Calculated properties

When PtPd6Ag (space group P4/mmm) is calculated with EAM (force field), the G_VRH is 50.62 GPa, the Young's modulus E in the Hill approximation is 139.2 GPa, the second-order elastic constant C11 is 228.1 GPa, the second-order elastic constant C12 is 167.9 GPa, the second-order elastic constant C13 is 163.9 GPa and the second-order elastic constant C33 is 222.1 GPa.